DFT results

[PBE] SrCaTi2O6 (Cmcm), -1% biaxial strain in the (001) plane: direction-averaged hole mass mh (harmonic mean) = 1.565 m0, elastic strain energy = 2.528 meV per atom, direction-averaged in-plane stress σip (positive for tension) = -3.262 GPa
[PBE] lithium manganese arsenate (I-4), +1.6% uniaxial deformation along [001], cell otherwise fixed (remark: doubtful): direction-averaged hole mass mh (harmonic mean) = 8.883 m0
[SCAN] Cs2LiBiBr6 (Fm-3m): direction-averaged hole mass mh (harmonic mean) = 1.475 m0
[PBEsol+U] HfZrGe2O8 (P2), constrained to the HfZrTi2O8 lattice (remark: doubtful): direction-averaged hole mass mh (harmonic mean) = 2.977 m0
[SCAN] HfO2 (P42/nmc), -1.5% biaxial strain in the (001) plane, other dimensions held (remark: doubtful): direction-averaged hole mass mh (harmonic mean) = 1.206 m0
[PBE] alpha-germanium nitride, -1.6% (0001) biaxial strain (remark: doubtful): direction-averaged hole mass mh (harmonic mean) = 1.469 m0, elastic strain energy = 7.228 meV per atom
[PBE] tetragonal rutile tin dioxide: direction-averaged hole mass mh (harmonic mean) = 1.460 m0
[LDA] GaAlO3 (R32) (remark: doubtful): direction-averaged hole mass mh (harmonic mean) = 1.460 m0
[PBEsol] LiSrHfBiO6 (F-43m) (remark: doubtful): direction-averaged hole mass mh (harmonic mean) = 1.401 m0
[PBE] ordered Mg0.125Zn0.875O (Pm): direction-averaged hole mass mh (harmonic mean) = 0.563 m0
[GLLB-SC] AlB2N3 (Cmc21), at p = 4 GPa: direction-averaged hole mass mh (harmonic mean) = 0.911 m0
[r2SCAN] Pb3ZrTi2O9 (Pm) (remark: doubtful): direction-averaged hole mass mh (harmonic mean) = 0.557 m0